Simulation summary

Task: estimate the r²SCAN result for orthorhombic ScPt2Si (001) in Cmcm (terminated by a half layer of ScSi over Pt).
Answer: outer atoms move out from slab middle (Sc) -0.46 Å and outer atoms move out from slab middle (Si) -0.47 Å

Task: estimate the r2SCAN+rVV10 result for monoclinic As2Se2S (100) in C2/m (terminated by Se over As).
Answer: outer atoms move out from slab middle (Se) 0.05 Å

Q: What does r²SCAN give for tetragonal GeMoO4 (100) in I41md (terminated by O over GeMoO2)?
A: The outer atoms move out from slab middle (O) is 0.01 Å.

Q: What does r²SCAN give for orthorhombic MgB2C2 (112) in Cmce (terminated by a half layer of B4C2 over C)?
A: The outer atoms move out from slab middle (B) is 0.02 Å and the outer atoms move out from slab middle (C) is -0.10 Å.

Q: What does r²SCAN give for the (110) surface of BaInNbO5 in C2/c (ending in O over Ba)?
A: The outer atoms move out from slab middle (O) is -0.09 Å.

Task: estimate the r2SCAN+U result for the (021) surface of RbMnCl3·2H2O in P-1 (ending in Cl0.5H (out of ClH) over half a plane of RbMnClH2O2, 0.5 Cl (out of ClH) and ClH).
Answer: outer atoms move out from slab middle (Cl) -0.06 Å

Q: What does r²SCAN give for rhombohedral CuTi2S4 (0001) in R-3m (terminated by a half layer of Ti over Cu and 3 S)?
A: The outer atoms move out from slab middle (Ti) is -0.42 Å.

Q: What does r²SCAN give for hexagonal InAl11O17 (0001) in P63/mmc (terminated by a half layer of InO over Al)?
A: The outer atoms move out from slab middle (O) is 0.04 Å and the outer atoms move out from slab middle (In) is 2.00 Å.

Q: What does r²SCAN give for hexagonal niobium arsenide (0001) in P-6m2 (terminated by a half layer of As over Nb)?
A: The outer atoms move out from slab middle (As) is -0.11 Å.

Q: What does r²SCAN give for the (111) surface of Sr4AlTaO8 in Cmmm (ending in half a plane of O over 2 Sr)?
A: The outer atoms move out from slab middle (O) is -0.02 Å.

Q: What does r²SCAN give for tetragonal strontium hafnate (100) in I4/mcm (terminated by O over SrHfO)?
A: The outer atoms move out from slab middle (O) is -0.17 Å.

Q: What does r2SCAN+rVV10 give for monoclinic C4H6O7Sr (100) in P21 (terminated by O over a half layer of H and H)?
A: The outer atoms move out from slab middle (O) is -0.17 Å.

Task: estimate the r2SCAN+rVV10 result for the (001) surface of InAlBi2 in I-42d (ending in half a plane of Bi over InAl).
Answer: outer atoms move out from slab middle (Bi) 0.06 Å

Task: estimate the r²SCAN result for B33 HfPt (010) in Cmcm (terminated by Hf over Pt).
Answer: outer atoms move out from slab middle (Hf) -0.13 Å

Task: estimate the r²SCAN result for hexagonal yttrium indium oxide (10-10) in P63cm (terminated by O over YInO, O and YInO3).
Answer: outer atoms move out from slab middle (O) -0.07 Å

Task: estimate the r²SCAN result for tetragonal HfAu2 (001) in I4/mmm (terminated by Au over Hf).
Answer: outer atoms move out from slab middle (Au) -0.03 Å

Q: What does r2SCAN+U give for tetragonal BaCrF4 (101) in I4/mcm (terminated by a half layer of Cr over F)?
A: The outer atoms move out from slab middle (Cr) is -1.11 Å.

Task: estimate the r²SCAN result for monoclinic PtTi4S8 (20-1) in C2/m (terminated by a half layer of Pt over 3 S).
Answer: outer atoms move out from slab middle (Pt) -1.20 Å

Q: What does r²SCAN give for the (100) surface of YCuS2 in Pnma (ending in S over Y)?
A: The outer atoms move out from slab middle (S) is 0.02 Å.

Task: estimate the r2SCAN+U result for triclinic FeNbF6 (-111) in P-1 (terminated by F over 2 F).
Answer: outer atoms move out from slab middle (F) 0.04 Å

Task: estimate the r²SCAN result for tetragonal gadolinium molybdate (201) (terminated by O (out of 3 O) over O, O, Gd, 2 O (out of 3 O) and O).
Answer: outer atoms move out from slab middle (O) 0.00 Å

Q: What does r²SCAN give for orthorhombic SrCaCuSi3 (001) in Fmmm (terminated by a half layer of Sr over 2 Si)?
A: The outer atoms move out from slab middle (Sr) is 0.01 Å.

Q: What does r²SCAN give for tetragonal Sr2CuGaO3S (100) in P4/nmm (terminated by Sr2CuGaO3S over Sr2CuGaO3S)?
A: The outer atoms move out from slab middle (Cu) is -0.35 Å, the outer atoms move out from slab middle (Ga) is -0.09 Å and the outer atoms move out from slab middle (S) is 0.15 Å.

Task: estimate the r²SCAN result for the (101) surface of Co3Ga2Ge2 in Immm (ending in Ge over Co).
Answer: outer atoms move out from slab middle (Ge) -0.01 Å

Q: What does r²SCAN give for orthorhombic Sc2ZrMoO8 (100) in Cmmm (terminated by O over O)?
A: The outer atoms move out from slab middle (O) is 0.01 Å.

Task: estimate the r2SCAN+rVV10 result for orthorhombic CdBeTe2 (110) in Pmc21 (terminated by CdBeTe over Te).
Answer: outer atoms move out from slab middle (Be) -0.67 Å, outer atoms move out from slab middle (Cd) -0.55 Å and outer atoms move out from slab middle (Te) 0.06 Å

Task: estimate the r²SCAN result for tetragonal Co4Si (121) in I4/m (terminated by Co4Si over Co4Si).
Answer: outer atoms move out from slab middle (Co) -0.07 Å and outer atoms move out from slab middle (Si) 0.04 Å

Q: What does r²SCAN give for the (100) surface of Al2IrO6 in P42/mnm (ending in 3 O over Al2Ir)?
A: The outer atoms move out from slab middle (O) is 0.12 Å.

Task: estimate the r²SCAN result for the (103) surface of CaAu2Si2 in I4/mmm (ending in Au over Si).
Answer: outer atoms move out from slab middle (Au) -0.32 Å

Q: What does r²SCAN give for CrVO4-type indium(III) phosphate (010) (terminated by a half layer of In over 2 O)?
A: The outer atoms move out from slab middle (In) is -1.43 Å.

Q: What does r²SCAN give for orthorhombic YRh4Si2 (101) in Pnma (terminated by Si over Rh)?
A: The outer atoms move out from slab middle (Si) is -0.32 Å.

Task: estimate the r2SCAN+U result for rhombohedral GaMoF6 (0001) in R-3 (terminated by a half layer of Ga over 3 F).
Answer: outer atoms move out from slab middle (Ga) 0.34 Å